| compound | space group | method | bulk modulus in the random-phase approximation [GPa] |
|---|---|---|---|
| BaZnO2 | P3121 | the RPA on the bulk modulus (on r2SCAN's orbitals) | 96 |